{"compound": "boron disulfide (BS2)", "space_group": "P21/c, #14", "method": "r²SCAN+rVV10", "shear modulus G [GPa]": 10.9, "E-modulus [GPa]": 27.0, "Poisson's coefficient ν": 0.25, "crystal density [g/cm^3]": 2.04, "inverse volume compressibility [GPa]": 13.8, "elastic anisotropy (universal index)": 4.5, "experiment": "BS2 (phase not stated): density = 1.55 g/cm³ (298 K)"}
{"compound": "TaRhIr2", "space_group": "P4/mmm, #123", "method": "r2SCAN", "E_f [eV per atom]": -0.72}
{"compound": "Sc2TaIr9", "space_group": "P4/mmm, #123", "method": "r2SCAN", "DOS at EF with SOC [per eV per atom]": 0.86, "cohesion energy calculated with SO coupling [eV per atom]": 6.78}
{"compound": "La3ThN4", "space_group": "Cmmm, #65", "method": "r2SCAN", "DOS(EF) [per eV per atom]": 0.20}